DFT results

Crystal; Symmetry; Theory; Result
In2TeO6; P321; r2SCAN; "effective mass of holes in the a–b plane 13 m₀; c-axis hole mass mh,c 3.7 m₀"
Mg3Ir2Si; #227; HSE06; calculated E_gap 0.00 eV
PdPtAuSn; #119; r2SCAN; "per-atom electron population of the occupied Pd(4d) states 9.4; centre of gravity of the occupied Pd 4d states with respect to the Fermi energy -3.15 eV; per-atom electron population of the occupied Pt(5d) states 9.1; centre of gravity of the occupied Pt 5d states with respect to the Fermi energy -3.38 eV; per-atom electron population of the occupied Au(5d) states 9.7; centre of gravity of the occupied Au 5d states with respect to the Fermi energy -4.92 eV"
BaPd2Ga2Al; #63; r2SCAN; mean atomic volume 20.0 Å³ per atom